Computed values

* ZrSeS (space group P21/m): r2SCAN+rVV10 mass density 4.59 g/cm3, E_hull (compound itself excluded from the hull) 2 meV atom⁻¹, cohesive energy Ec 5.60 eV per atom
* SnNbCl7 (space group Cm): r2SCAN+rVV10 mass density 3.01 g/cm3, E_hull (compound itself excluded from the hull) 47 meV atom⁻¹, cohesive energy Ec 3.57 eV per atom
* Na2Ba2O (space group Ibam): HSE06 hybrid DFT mass density 2.52 g/cm3
* NaLaOS (space group P4/nmm): r2SCAN+rVV10 mass density 4.44 g/cm3, E_hull (compound itself excluded from the hull) 66 meV atom⁻¹, cohesive energy Ec 5.42 eV per atom
* Co3Cu2Be2Al2 (space group I4mm): r2SCAN meta-GGA mass density 6.70 g/cm3, cohesive energy Ec 4.36 eV per atom, D(EF) 0.229 per eV per atom
* RbGe3As3 (space group Pnma): r2SCAN+rVV10 mass density 4.80 g/cm3, E_hull (compound itself excluded from the hull) -10 meV atom⁻¹, cohesive energy Ec 3.43 eV per atom
* Li3MgB5 (space group P-3m1): r2SCAN meta-GGA mass density 1.64 g/cm3, E_hull (compound itself excluded from the hull) 46 meV atom⁻¹, cohesive energy Ec 4.33 eV per atom, D(EF) 0.20 per eV per atom
* RbTa2S4 (space group Pmm2): r2SCAN meta-GGA mass density 5.83 g/cm3, cohesive energy Ec 5.46 eV per atom, D(EF) 0.313 per eV per atom
* WReRuAl (space group F-43m): r2SCAN meta-GGA mass density 14.32 g/cm3, E_hull (compound itself excluded from the hull) 60 meV atom⁻¹, cohesive energy Ec 6.68 eV per atom, D(EF) 0.17 per eV per atom
* LaBiOS2 (space group P4/nmm): r2SCAN meta-GGA mass density 6.16 g/cm3, cohesive energy Ec 4.93 eV per atom
* CdPSeS2 (space group C2/m): rev-vdW-DF2 mass density 4.06 g/cm3
* Ba4AlGe3 (space group Pmm2): r2SCAN meta-GGA mass density 4.81 g/cm3, cohesive energy Ec 3.53 eV per atom
* PbI2 (space group Pnnm): r2SCAN+rVV10 mass density 5.84 g/cm3, E_hull (compound itself excluded from the hull) 42 meV atom⁻¹, cohesive energy Ec 2.69 eV per atom [experiment: PbI2 (P-3m1): cohesive energy = 2.02 eV per atom (heats of formation); PbI2 (hexagonal, layered, P-3m1): density = 6.2 g/cm³]
* CaF2-type cobalt disilicide: r2SCAN meta-GGA mass density 5.09 g/cm3, cohesive energy Ec 5.09 eV per atom, D(EF) 0.318 per eV per atom [experiment: density = 4.96 g/cm³ (X-ray), cohesive energy = 341.1 kcal/mol (latent heat of sublimation)]
* Zr2TiMoGe2 (space group Immm): r2SCAN meta-GGA mass density 7.35 g/cm3, E_hull (compound itself excluded from the hull) -50 meV atom⁻¹, cohesive energy Ec 5.70 eV per atom, D(EF) 0.45 per eV per atom
* NbO2(OCN) (space group P21/m): rev-vdW-DF2 mass density 3.05 g/cm3, E_hull (compound itself excluded from the hull) 156 meV atom⁻¹
* BaTa2S4 (space group P2221): r2SCAN+rVV10 mass density 6.76 g/cm3, E_hull (compound itself excluded from the hull) 26 meV atom⁻¹, cohesive energy Ec 6.07 eV per atom
* TlSrI3 (space group R-3): r2SCAN+rVV10 mass density 4.78 g/cm3, E_hull (compound itself excluded from the hull) 49 meV atom⁻¹, cohesive energy Ec 3.15 eV per atom
* BaHg2O2 (space group C2/m): r2SCAN+rVV10 mass density 8.65 g/cm3, E_hull (compound itself excluded from the hull) 34 meV atom⁻¹, cohesive energy Ec 3.28 eV per atom
* VCr2C2 (space group Cmcm): r2SCAN meta-GGA mass density 6.24 g/cm3, D(EF) 0.55 per eV per atom
* LiAg2 (space group I4/mmm): r2SCAN meta-GGA mass density 7.51 g/cm3, E_hull (compound itself excluded from the hull) 34 meV atom⁻¹, cohesive energy Ec 2.54 eV per atom, D(EF) 0.28 per eV per atom
* BiSbSe2I2 (space group P21/m): r2SCAN+rVV10 mass density 6.31 g/cm3, E_hull (compound itself excluded from the hull) 2 meV atom⁻¹, cohesive energy Ec 2.70 eV per atom
* ordered Sr0.5Ca0.5Pt (space group Amm2): DFT (PBEsol) mass density 8.95 g/cm3, D(EF) 0.18 per eV per atom
* Nb3TeI7 (space group P3m1): r2SCAN+rVV10 mass density 6.07 g/cm3, E_hull (compound itself excluded from the hull) -39 meV atom⁻¹, cohesive energy Ec 3.67 eV per atom
* HfReP (space group P-62m): DFT (PBEsol) mass density 14.62 g/cm3, D(EF) 0.50 per eV per atom
* BaCo4Si2P10 (space group C2/m): r2SCAN meta-GGA mass density 5.01 g/cm3, cohesive energy Ec 4.29 eV per atom, D(EF) 0.035 per eV per atom
* Na3TaO4 (sodium orthotantalate) (space group P2/c): r2SCAN+rVV10 mass density 5.49 g/cm3, E_hull (compound itself excluded from the hull) -102 meV atom⁻¹, cohesive energy Ec 5.44 eV per atom
* NaPbOCl (space group P4/nmm): r2SCAN+rVV10 mass density 4.53 g/cm3, E_hull (compound itself excluded from the hull) 84 meV atom⁻¹, cohesive energy Ec 3.72 eV per atom
* ordered In0.5Ga0.5Te (space group R3m): r2SCAN meta-GGA mass density 5.16 g/cm3, E_hull (compound itself excluded from the hull) 169 meV atom⁻¹, cohesive energy Ec 2.74 eV per atom
* KBN (space group P-6): r2SCAN meta-GGA mass density 1.17 g/cm3, cohesive energy Ec 4.82 eV per atom, D(EF) 0.225 per eV per atom
* cotunnite-type strontium hydride (space group Pnma): optB86b-vdW mass density 3.40 g/cm3, E_hull (compound itself excluded from the hull) -552 meV atom⁻¹ [experiment: density = 3.26 g/cm³ (orthorhombic)]
* Pb2SBr2 (space group R-3m): r2SCAN+rVV10 mass density 6.44 g/cm3, E_hull (compound itself excluded from the hull) 37 meV atom⁻¹, cohesive energy Ec 3.32 eV per atom